Calculated properties

[r²SCAN] NiPt [P-3m1]: G = 79 GPa, E = 214 GPa